compound & method & shortest Ta–N bond length between adsorbate and surface [angstrom] & shortest bond from adsorbate Ta to surface Ta [angstrom] & shortest N–Ta bond length between adsorbate and surface [angstrom] & internal C-C bond length of the adsorbate [angstrom] & max. Ta-N bond length (adsorbate) [angstrom] & max. C-N bond length (adsorbate) [angstrom] \\
\hline
Ta((CH3)3CN)(HN(CH3)2)(N(CH3)2)(NH2) adsorbed on N-terminated ε-TaN(10-11) & rev-vdW-DF2 & 2.29 & 2.84 & 2.05 & 1.54 & 2.37 & 1.50 \\